A surface Co atom (bonded to 9 Co, and to Al of the adsorbate; 0.2 Å below the adsorbate-free surface's top heavy atom) beside intact adsorbed AlCl3 on bare Co(0001) (coverage 1.19 per nm²) was studied in r2SCAN+rVV10 (remark: at best metastable, as a reacted form is lower), where its d<sub>min</sub>(Co–Co) equals 2.30 Å, its longest Co–Co bond length equals 2.47 Å and its surface–adsorbate Co–Al bond length equals 2.28 Å.